First-principles data

Crystal	Space group	System	Functional	Result
Ca3IrAl3Si2	-	(10-10) film, about 12 Å thick (on the ordered crystal's own axes)	DFT-LDA	density of states N(E) averaged over approximately EF ± 0.2 eV 0.615 states/eV per atom
Al3Cu2CoZrSc2(0 1 0) slab	Amm2	11.3 Å slab	DFT-LDA	density of states N(E) averaged over approximately EF ± 0.2 eV 0.892 states/eV per atom
Re2Mo3S7Te3	Cm	isolated sheet, 2-layer	rVV10	density of states N(E) averaged over approximately EF ± 0.2 eV 0.202 states/eV per atom
Ni5Fe(1 1 0) slab	P4/mmm	5.2 Å slab	SOGGA	density of states N(E) averaged over approximately EF ± 0.2 eV 1.520 states/eV per atom; spin polarization around the Fermi energy -67.34 %; maximum spin magnetic moment on a single atom 3.048 Bohr magnetons